Computed values

## trigonal K₃Sc(PO₄)₂ (P3̄)
DFT (r2SCAN) results
elastic constant C11: 160 GPa
elastic constant C12: 52.0 GPa
elastic constant C13: 39.6 GPa
elastic constant C33: 68.0 GPa
elastic constant C44: 23.8 GPa
elastic constant C14: 0.6 GPa

## monoclinic UB₂O₆ (C2/c)
r²SCAN+rVV10 results
elastic constant C11: 266 GPa
elastic constant C12: 88.4 GPa
elastic constant C13: -15.2 GPa
elastic constant C22: 282 GPa
elastic constant C23: -22.3 GPa
elastic constant C33: 48.2 GPa

## tetragonal intermetallic TiIr₂Zn (P4/mmm)
DFT (r2SCAN) results
remark: elastically unstable
elastic constant C11: 261 GPa
elastic constant C12: 299 GPa
elastic constant C13: 168 GPa
elastic constant C33: 375 GPa
elastic constant C44: 120 GPa
elastic constant C66: 143 GPa

## tetragonal AgPd₃S₄ (silver palladium sulfide) (P4₂/m)
DFT (r2SCAN) results
elastic constant C16: -13.1 GPa

## tetragonal YFe₂SiP (I4mm)
DFT (r2SCAN) results
elastic constant C11: 235 GPa
elastic constant C12: 65.5 GPa
elastic constant C13: 74.7 GPa
elastic constant C33: 170 GPa
elastic constant C44: 103 GPa
elastic constant C66: 96.4 GPa

## monoclinic BaMg₂Si₂O₇ (C2/c)
DFT (r2SCAN) results
elastic constant C46: -1.5 GPa

## monoclinic intermetallic TaNbAu (P2₁/m)
DFT (r2SCAN) results
elastic constant C46: 14.6 GPa

## ZnH4C4O4 (C2/c)
DFT (r2SCAN) results
elastic constant C11: 52.5 GPa
elastic constant C12: 23.7 GPa
elastic constant C13: 24.4 GPa
elastic constant C22: 25.5 GPa
elastic constant C23: 9.4 GPa
elastic constant C33: 23.1 GPa

## Y5AuGa4 (P4/mmm)
DFT (r2SCAN) results
elastic constant C11: 102 GPa
elastic constant C12: 60.7 GPa
elastic constant C13: 59.3 GPa
elastic constant C33: 102 GPa
elastic constant C44: 49.4 GPa
elastic constant C66: 48.3 GPa

## CuAg8 (I4/mmm)
DFT (r2SCAN) results
elastic constant C11: 154 GPa
elastic constant C12: 69.4 GPa
elastic constant C13: 98.5 GPa
elastic constant C33: 126 GPa
elastic constant C44: 48.5 GPa
elastic constant C66: 21.7 GPa

## Zr5Pb3Te (P63/mcm)
DFT (r2SCAN) results
elastic constant C11: 195 GPa
elastic constant C12: 74.1 GPa
elastic constant C13: 58.4 GPa
elastic constant C33: 155 GPa
elastic constant C44: 53.2 GPa

## rhombohedral Ag₇BiSe₆ (silver bismuth selenide) (R3)
DFT (r2SCAN) results
remark: elastically unstable
elastic constant C11: 60.6 GPa
elastic constant C12: 52.9 GPa
elastic constant C13: 33.9 GPa
elastic constant C33: 49.6 GPa
elastic constant C44: -2.3 GPa
elastic constant C14: 9.0 GPa

## Ag5Sb (C2/m)
DFT (r2SCAN) results
elastic constant C44: 24.9 GPa
elastic constant C55: 15.6 GPa
elastic constant C66: 23.0 GPa
elastic constant C15: 12.6 GPa
elastic constant C25: -10.3 GPa
elastic constant C35: 0.6 GPa

## orthorhombic BaSrCu₂O₄ (barium strontium copper oxide) (Amm2)
DFT (r2SCAN) results
elastic constant C44: 15.4 GPa
elastic constant C55: 63.1 GPa
elastic constant C66: 35.3 GPa

## monoclinic Gd₂CoSi₂ (gadolinium cobalt silicide) (C2/m)
DFT (r2SCAN) results
elastic constant C44: 74.4 GPa
elastic constant C55: 56.6 GPa
elastic constant C66: 74.5 GPa
elastic constant C15: -16.4 GPa
elastic constant C25: 7.7 GPa
elastic constant C35: 3.1 GPa

## orthorhombic Ba₃Al₂Ge₂ (barium aluminum germanide) (Immm)
DFT (r2SCAN) results
elastic constant C44: 21.6 GPa
elastic constant C55: 12.6 GPa
elastic constant C66: 32.1 GPa

## alpha-Ca₃N₂
DFT (r2SCAN) results
elastic constant C11: 120 GPa
elastic constant C12: 49.2 GPa
elastic constant C44: 36.6 GPa

## hexagonal intermetallic UNi₂Al₃ (P6/mmm)
DFT (r2SCAN) results
elastic constant C11: 232 GPa
elastic constant C12: 66.7 GPa
elastic constant C13: 68.0 GPa
elastic constant C33: 266 GPa
elastic constant C44: 97.8 GPa

## triclinic MnGeO (P1)
DFT (r2SCAN) results
elastic constant C24: 18.0 GPa
elastic constant C25: -0.1 GPa
elastic constant C26: 1.6 GPa
elastic constant C34: 10.3 GPa
elastic constant C35: 1.1 GPa
elastic constant C36: -0.8 GPa

## C4H7BrINS2 (Cc)
r²SCAN+rVV10 results
elastic constant C46: -0.6 GPa

## orthorhombic intermetallic ScZr₂ (Cmcm)
DFT (r2SCAN) results
elastic constant C44: 42.1 GPa
elastic constant C55: 42.7 GPa
elastic constant C66: 49.0 GPa

## 6H-perovskite Ba₃NiRu₂O₉
r²SCAN+U results
elastic constant C11: 212 GPa
elastic constant C12: 80.8 GPa
elastic constant C13: 71.8 GPa
elastic constant C33: 226 GPa
elastic constant C44: 47.8 GPa

## monoclinic intermetallic Ca₄IrZn (C2/c)
DFT (r2SCAN) results
elastic constant C44: 11.2 GPa
elastic constant C55: 10.5 GPa
elastic constant C66: 4.8 GPa
elastic constant C15: 7.5 GPa
elastic constant C25: 3.2 GPa
elastic constant C35: -5.1 GPa

## monoclinic ZrTi₅C₆ (zirconium titanium carbide) (C2/m)
DFT (r2SCAN) results
elastic constant C46: 6.4 GPa